Computed values

Formula; Space group; Method; Result
CoHfO6Sr2; Fm-3m, cubic; r2SCAN+U; "Co quadrupolar coupling magnitude 144 MHz; maximum cobalt nuclear quadrupole resonance (NQR) frequency 30.8 MHz; electric field gradient (EFG) V_zz at hafnium nuclei -0.106 ×10²¹ V/m²; EFG asymmetry (Hf) 0.45; Hf quadrupolar coupling magnitude 8.65 MHz; maximum hafnium nuclear quadrupole resonance (NQR) frequency 1.81 MHz"
B2O6RaTi; R-3m, rhombohedral; r²SCAN; "electric field gradient (EFG) V_zz at boron nuclei 2.69 ×10²¹ V/m²; EFG asymmetry (B) 0.00; B quadrupolar coupling magnitude 2.64 MHz; maximum boron nuclear quadrupole resonance (NQR) frequency 1.32 MHz; electric field gradient (EFG) V_zz at oxygen nuclei -6.04 ×10²¹ V/m²; EFG asymmetry (O) 0.92"
AlHf2Zn3; Pmm2, orthorhombic; r²SCAN; DOS at the Fermi level 0.40 per eV per atom
BiGeLa4Se2; P2/m, monoclinic; r2SCAN+rVV10; "ε_2 at 3 eV excluding the intraband (Drude) term 8.2; ε_2 at 5 eV excluding the intraband (Drude) term 8.3"